Calculated properties

At the PBE+D4 level, cubic RbKMg2F6 (rubidium potassium magnesium fluoride) [#225] shows a conduction-band effective mass of 0.49 m0.
According to GGA-PBEsol, tetragonal RuCuAl2 intermetallic [#123] has a C13 of 125.3 GPa, a C33 of 254.8 GPa, a C44 of 108.8 GPa, a free-carrier plasma energy averaged over all directions of 5.609 eV, a bare in-plane plasma frequency ω_p,ab of 5.878 eV and a bare c-axis plasma frequency ω_p,c of 5.027 eV.